With PET-OMAD-S (machine-learned potential), we obtain for orthorhombic VTaHf$_{2}$Li$_{4}$ in Pmm2, orthorhombic (1/1 superlattice) a bulk elastic modulus of 62 GPa.
Calculations on zinc-blende AlP in F-43m with MACE-MPA-0+D3(BJ) (machine-learned potential) yield a bulk elastic modulus of 102 GPa. When it is measured, the bulk modulus is 95 GPa.